First-principles data

Compound & Space group & Theory & Spontaneous polarisation [μC/cm²] \\
\hline
WMnYKO6 & No. 4 & r2SCAN+U, at 0 K, by one route & 26.7 \\